Simulation summary

| Crystal | Symmetry | System | Theory | Total net spin on iridium atoms [electrons] | Total net spin on oxygen atoms [electrons] | Total net spin on zirconium atoms [electrons] |
|---|---|---|---|---|---|---|
| monoclinic ZrO<sub>2</sub> | P2<sub>1</sub>/c | Ir<sub>Zr</sub>, charge +3, spin 2, about C1 symmetry | DD-PBE0 on HSE06 geometries | 1.60 | 2.41 | -0.01 |